Crystal	Space group	Case	Theory	Result	measured
ZrIrGe	P6̄m2, No. 187	-	PBEsol	single-crystal elastic constant C13 107.5 GPa; single-crystal elastic constant C33 263.1 GPa; single-crystal elastic constant C44 81.65 GPa; ħω_p (directional average) 5.017 eV; intraband plasma frequency ωp (E ∥ ab) 4.103 eV; ħω_p,c 6.469 eV	-
SrSnS₂	R3̄m, No. 166	-	PET-OMat-S (machine-learned potential)	Hill shear modulus 28.78 GPa; E_VRH 72.53 GPa; single-crystal elastic constant C11 84.69 GPa; single-crystal elastic constant C12 27.45 GPa; single-crystal elastic constant C13 37.65 GPa; single-crystal elastic constant C33 78.85 GPa	-
ordered Ge₀.₅Si₂.₅C	Amm2, No. 38	1.5 GPa	vdW-DF3-opt2	electronic density of states near the Fermi level (within about 0.2 eV) 0.110 states/eV per atom	-
ZnY₃N	Pm3̄m, No. 221	-	HSE06	frequency of the lowest Γ-point optical mode (negative values denote imaginary frequencies) 96.05 cm⁻¹	-
Sr₃Ca₃GeO₈	C2/m, No. 12	-	r2SCAN	static εr 16	-
RbGaH4	F-43m	+1% biaxial strain in the (111) plane, other dimensions held	PBEsol	static εr 6	-
marcasite iron disulfide	-	8 GPa	PBEsol	Hill shear modulus 151.7 GPa; E_VRH 366.9 GPa; isotropic Poisson ratio (VRH) 0.210; polycrystalline longitudinal sound velocity 8.809 km s⁻¹; polycrystalline shear wave velocity 5.339 km s⁻¹	FeS2 (pyrite, Pa-3) at ambient pressure: shear modulus 132.5 GPa, Young's modulus 286.8 GPa (298 K, average value), Poisson's ratio 0.15, longitudinal speed of sound 8.021 km/s, transverse speed of sound 5.05 km/s (mean value for mineral)
AgAuTe₂	P3m1, No. 156	-	revTPSS	formation enthalpy 0.2 eV atom⁻¹	-
Ca₃Nb₂O₈	C2/m, No. 12	-	HSE06	computed band-gap energy 6.0 eV	-
Li₂LaBiTe₄	P2/m, No. 10	-	HSE06	formation enthalpy -1.1 eV atom⁻¹	-
SrCaLa4C2Sn2	I4/mmm	-	vdW-DF-C09	electronic density of states near the Fermi level (within about 0.4 eV) 0.354 states/eV per atom	-
Li₂GeSe₂Te	Imm2, No. 44	-	HISS+SOC	computed band-gap energy 2.0 eV	-